Computed values

According to LAK + Landauer transport, F solute at the bcc Mo Σ13 (510)[001] STGB (interstitial solute, N/A = 3.95 nm⁻²) (remark: the same calculation in r2SCAN missed its lab check on pure metals' clean boundaries; may not be converged) has an additional specific resistance due to the solute of 0.752 fΩ m², a RA of 1.38 fΩ m², a mean electron reflectivity of 62.2 % and an area-normalized Landauer conductance of 0.4516 ×10¹⁵ S/m².

At the PBEsol + Landauer transport level, Co at the Σ7 [0001] symmetric tilt grain boundary with (21-30) boundary plane in hcp Ru (substitutional at Ru site, 3.28 solute atoms/nm²) (remark: the same calculation in r2SCAN missed its lab check on pure metals' clean boundaries; what a magnetic solute adds depends strongly on the functional; the functionals differ on the solute's moment; may not be converged) shows an additional specific resistance due to the solute of 0.015 fΩ m², a RA of 0.595 fΩ m², a mean electron reflectivity of 46.4 % and an area-normalized Landauer conductance of 0.7807 ×10¹⁵ S/m².